{"compound": "Ruddlesden-Popper SrLa₂Al₂O₇", "method": "r²SCAN", "density [g/cm³]": 6.10, "energy above competing phases [meV/atom]": 5, "cohesive energy [eV/atom]": 6.57}
{"compound": "Co₄Pt", "space_group": "P6₃/mmc, hexagonal", "method": "r²SCAN", "density [g/cm³]": 11.93, "energy above competing phases [meV/atom]": 109, "cohesive energy [eV/atom]": 4.90, "states at Fermi level [per eV per atom]": 0.61}
{"compound": "Cr₂UO₆", "space_group": "P3̄1m, trigonal", "method": "r²SCAN", "density [g/cm³]": 7.29, "energy above competing phases [meV/atom]": -18, "cohesive energy [eV/atom]": 6.09, "lab value": "Cr2UO6 (phase not stated): density = 7.31 g/cm³ (calculated from X-ray cell, powder X-ray diffraction)"}
{"compound": "double perovskite La₂CoIrO₆", "method": "r2SCAN+U", "density [g/cm³]": 8.25, "energy above competing phases [meV/atom]": -10}
{"compound": "LiHSO₄", "space_group": "P2₁/c, monoclinic", "method": "r2SCAN+rVV10", "density [g/cm³]": 2.28, "energy above competing phases [meV/atom]": -5, "cohesive energy [eV/atom]": 4.30, "lab value": "density = 2.123 g/cm³ (286 K)"}
{"compound": "K2AgIrCl6", "space_group": "P-3m1", "method": "r2SCAN+rVV10", "density [g/cm³]": 3.70, "energy above competing phases [meV/atom]": 31, "cohesive energy [eV/atom]": 3.40}
{"compound": "Li5Fe2N4", "space_group": "I222", "method": "r²SCAN", "density [g/cm³]": 3.19, "cohesive energy [eV/atom]": 3.79}
{"compound": "LaRh₄Be₄", "space_group": "P4₂/n, tetragonal", "method": "r²SCAN", "density [g/cm³]": 7.69, "cohesive energy [eV/atom]": 5.08, "states at Fermi level [per eV per atom]": 0.50}
{"compound": "Y2C12Te3", "space_group": "P-3", "method": "r2SCAN+rVV10", "density [g/cm³]": 4.17, "energy above competing phases [meV/atom]": 33, "cohesive energy [eV/atom]": 6.86, "states at Fermi level [per eV per atom]": 0.02}
{"compound": "Hg2ReO4(OH)", "space_group": "P-1", "method": "r²SCAN", "density [g/cm³]": 7.14, "energy above competing phases [meV/atom]": 2, "cohesive energy [eV/atom]": 3.97}
{"compound": "KFeBr₄", "space_group": "I4̄2m, tetragonal", "method": "r2SCAN+U+rVV10", "density [g/cm³]": 3.31}
{"compound": "PbBiTh₄N₄", "space_group": "P4/mmm, tetragonal", "method": "r2SCAN+rVV10", "density [g/cm³]": 9.99, "energy above competing phases [meV/atom]": 0, "cohesive energy [eV/atom]": 6.69, "states at Fermi level [per eV per atom]": 0.38}
{"compound": "NaYS₂", "space_group": "R3̄m, rhombohedral", "method": "r2SCAN+rVV10", "density [g/cm³]": 3.27, "energy above competing phases [meV/atom]": -150, "cohesive energy [eV/atom]": 5.06}
{"compound": "RbAgF2", "space_group": "I4/mcm", "method": "r²SCAN", "density [g/cm³]": 5.11, "cohesive energy [eV/atom]": 3.35}
{"compound": "NaMgFeF₆", "space_group": "Imma, orthorhombic", "method": "r2SCAN+U", "density [g/cm³]": 2.67, "energy above competing phases [meV/atom]": 50}
{"compound": "MnMoCl₆", "space_group": "P1, triclinic", "method": "r2SCAN+U", "density [g/cm³]": 2.86, "energy above competing phases [meV/atom]": -2}